compound & space group & case & functional & remark & result \\
\hline
AlIn3As4 & P-43m, No. 215 & substitutional cadmium on the aluminum site (Cd_Al), ordered alloy & r2SCAN+rVV10 & - & Bader charge of the Cd atom (defect charge -1) 0.54 e \\
B diffusing outward at the Ni-terminated δ-phase Ni2Si(100) surface & - & axis convention b < a < c, θ(B) = 1.9 nm⁻², hop from the preferred site 0–2.15 Å deep to the preferred adsorption site & r2SCAN+rVV10 + harmonic transition-state theory on rescaled rev-vdW-DF2 geometries and vibrations & not checked against measurements & log10 of the rate constant in s⁻¹ (200 °C) -1.9; log10 of the rate constant in s⁻¹ (300 °C) 0.6; log10 of the rate constant in s⁻¹ (400 °C) 2.4 \\
decomposition SiHN(CH3)2* → N(CH3)2* + SiH* on MoSi2(110) (tetragonal, Mo/Si-terminated) & - & - & RPBE//rev-vdW-DF2 & not checked against measurements & reaction energy (each species adsorbed separately) 0.03 eV \\
ZrO2(-111) (monoclinic, hydroxylated, bridging OH at 4.5 nm⁻²) & - & surface Zr atom (bonded to 7 O; 1.6 Å below the adsorbate-free surface's top heavy atom) beside intact adsorbed acetone, at a coverage of 0.75/nm² & r2SCAN ΔSCF on r2SCAN+rVV10 geometries & its lab check passed, but had no case like this; its calibration, in a metal, may not carry over; a bond of the surface opens; less sure for a transition metal in a compound & core-level Zr 3d5/2 binding energy (from the vacuum level of the adsorbate-free surface, calibrated to one measured line) 185.85 eV \\
Be at the coincidence interface of Cu(111) with N-terminated TiN(111) & - & substituting for Cu 0.2 Å from the interface plane, towards the TiN, one solute atom per 0.66 nm², matched at 4:3 surface cells, rotated by 30°, TiN strained by -2.4% and -2.4% & r2SCAN & not checked against measurements; an idealized interface, with no sites tried inside the TiN; the solute relaxes over 1 Å off that site & segregation energy from a substitutional site in bulk Cu (negative if bound) -0.91 eV \\
free-standing HfO2 slab (parent phase: polar orthorhombic Pca21, orientation: (010), cation layers: 6) & - & polar axis c, 2×1 cell, bare, doped with 2 Gd for Hf and 1 O vacancy per 53 Å² cell, dopants in the second cation layer at the face with the higher vacuum level before doping & r2SCAN+rVV10 & not checked against measurements & mean change on doping in the bond vectors of cation layer 1 (counted from the face with the higher vacuum level before doping) 1.03 Å; mean change on doping in the bond vectors of cation layer 2 (counted from the face with the higher vacuum level before doping) 0.86 Å; mean change on doping in the bond vectors of cation layer 3 (counted from the face with the higher vacuum level before doping) 0.36 Å; mean change on doping in the bond vectors of cation layer 4 (counted from the face with the higher vacuum level before doping) 0.12 Å; mean change on doping in the bond vectors of cation layer 5 (counted from the face with the higher vacuum level before doping) 0.07 Å; mean change on doping in the bond vectors of cation layer 6 (counted from the face with the higher vacuum level before doping) 0.04 Å \\
a shorted capacitor of polar (Pca21) Hf0.5Zr0.5O2 (001) between W(110) electrodes & - & 8 cation planes thick, ordered alloy, bcc W strained to fit the film, abrupt single-domain model, polarization counted from cubic fluorite, with Mo in place of the metal of the electrode's first plane at its top interface, polarized away from the top interface, at the interface that the polarization points away from & r2SCAN+rVV10 & not checked against measurements & areal density of contacts from the film's O to the electrode's Mo 18.9 per nm²; shortest length of contacts from the film's O to the electrode's Mo 2.06 Å; mean length of contacts from the film's O to the electrode's Mo 2.18 Å; areal density of contacts from the film's Zr to the electrode's Mo 13.9 per nm²; shortest length of contacts from the film's Zr to the electrode's Mo 2.95 Å; mean length of contacts from the film's Zr to the electrode's Mo 3.42 Å \\
the aqueous reaction HF + Hf(OH)3(NHHf(OH)3) → Hf(OH)3(NH2) + HfF(OH)3 & - & undissociated molecules at 1 mol/L in pure water, no explicit solvent & ωB97M-V/SMD//B3LYP-D4 & checked against only a few measurements; the continuum hydrates HF too weakly & Gibbs energy of reaction at 25 °C -119.1 kJ/mol; electronic energy of reaction -100.9 kJ/mol \\